| Formula | Space group | System | experiment | Functional | Remark | Result |
|---|---|---|---|---|---|---|
| AlBiO3 | C2/m | - | - | GW (G0W0 from r²SCAN) | - | computed smallest direct gap 4.575 eV |
| Sr2LaNbO6 | I4/m | - | - | DFT-PBEsol | - | volume 14.9 Å³/atom |
| ScMoN3 | Ama2 | +4.5% biaxial (100) strain at constant perpendicular cell length | - | MACE-MPA-0 (machine-learned potential) | - | lowest optical phonon at the zone centre (negative if imaginary) -97.91 cm⁻¹ |
| TeO2 | C2 | biaxial ε_∥ = -3%, (100) plane | unstrained TeO2 (amorphous): optical gap = 3.79 eV (UV optical absorption) | DFT-PBEsol | doubtful: it relaxed to a cell whose proportions differ from the given one's by over 8% | computed band gap 2.83 eV |